compound  space group  case  method  remark  result
TaSi4C5  P3m1, No. 156  bismuth dopant on a tantalum site, substituted fraction x = 1/4  r2SCAN  -  density of states within about 0.4 eV of the Fermi energy 0.164 states/eV per atom
RbScS2O8  P-3, No. 147  neutral hydrogen at an interstitial site, 36-atom simulation cell  r2SCAN  -  total magnetization of the cell 1 μ_B
ZnBr2  I-42d, No. 122  -  HSE06  -  computed widest DOS gap near the Fermi level E_F 4.623 eV; computed energy gap between occupied and unoccupied states 4.623 eV
LaSnSe  P4/nmm  (100) surface, 16.7 Å film  LDA (VWN)  doubtful  density of states within about 0.2 eV of the Fermi energy 0.452 states/eV per atom
La2HfZrPt2  Ibam, No. 72  (001) facet, thickness t = 7.0 Å  optB88-vdW  -  density of states within about 0.2 eV of the Fermi energy 1.209 states/eV per atom
Co2AlSi2  P-3m1, No. 164  germanium dopant on an aluminum site, substituted fraction x = 1/9  MS-B86bl  doubtful: it includes the strain energy of another functional's geometry  energy of substitution 0.67 eV
VMoCu10  C2/m, No. 12  -  optPBE-vdW  doubtful: it includes the strain energy of another functional's geometry  ΔE_f 0.22 eV atom⁻¹
Fe  -  (0001)-oriented film, approximately 8 Å thick  AM05  -  net magnetization 0.45 Bohr magnetons per atom
Pt2Ge  P31m, No. 157  copper dopant on a germanium site (site 1 of 2), substituted fraction x = 1/9  HSE06  doubtful: it includes the strain energy of another functional's geometry  energy of substitution 1.99 eV
mitrofanovite Pt3Te4  R-3m, No. 166  vanadium dopant on a platinum site (next to 3 Pt and 3 Te), substituted fraction x = 1/12  r2SCAN  -  density of states within about 0.4 eV of the Fermi energy 0.344 states/eV per atom
Y3ScAg2  P4/mmm, No. 123  (101) facet, thickness t = 13.6 Å  HSEsol  -  density of states within about 0.2 eV of the Fermi energy 0.749 states/eV per atom
Ru5Pt  P-62m, No. 189  -  PBEsol  -  density of states within about 0.4 eV of the Fermi energy 0.920 states/eV per atom